Cu2U3Se7 [P63] by r2SCAN → effective mass of electrons 7.60 m_e
CoTi(PO4)2 [P-1] by r2SCAN+U → elastic constant C11 131 GPa, elastic constant C12 6.7 GPa, elastic constant C13 51.8 GPa, elastic constant C22 139 GPa, elastic constant C23 6.4 GPa, elastic constant C33 149 GPa
HfAgB [P-3m1] by r2SCAN → plasma frequency 2.70 eV, RMS Fermi velocity 3.33 ×10⁵ m/s, product of resistivity and mean free path 24.8 ×10⁻¹⁶ Ω m², plasma frequency along the direction where it is lowest 2.59 eV, max. plasma freq. 2.76 eV, figure of merit ρλ along the optimal transport axis 24.0 ×10⁻¹⁶ Ω m²
KAlTi2O6 [C2/c] by r2SCAN → electron effective mass at 6° from the c axis 3.2 m_e, electron effective mass m* along a direction tilted 6° from the reciprocal axis a* 7.5 m_e, electron m* (∥ b) 14 m_e
BaV2SiO8 [P-3] by r2SCAN → mean Bader effective charge QB of Ba 1.69 e, mean Bader effective charge QB of V 2.28 e, mean Bader effective charge QB of Si 3.36 e, mean Bader effective charge QB of O -1.20 e
CePu2H8 [Immm] by r2SCAN → E_f -0.6 eV per atom
Y4PS3 [Cmmm] by r2SCAN → visible light transmittance of a 10 nm film 87 %, bandwidth of hyperbolic dispersion 0.00 eV, mean imaginary part of the interband dielectric function from 800 to 2500 nm 10
VFe5 [P4/mmm] by r2SCAN with spin–orbit coupling → V orbital moment for magnetization along the c axis -0.024 μ_B, V orbital moment for magnetization along the a axis -0.026 μ_B